Simulation summary

formula & space group & system & theory & calculated VBM–CBM gap [eV] & experiment \\
\hline
CuAu-ordered AlGaN$_{2}$ & P$\bar{4}$m2 & -3% uniaxial strain along [001] & HSE06 & 4.25 & - \\
CdHgS$_{2}$ & P$\bar{4}$m2 & -0.75% biaxial strain in the (001) plane & GW (G0W0 from PBE) & 0.72 & - \\
HfZr3O8 & P-4m2 & -2.4% uniaxial strain along [001], other dimensions held & HSE06@PBE & 5.98 & - \\
Si (silicon) & - & - & SCAN & 0.82 & band gap = 1.12 eV (diamond structure) \\